PBE predicts that tetragonal In₂ZnS₄ [I4̄] has an average electron effective mass of 0.20 m_e.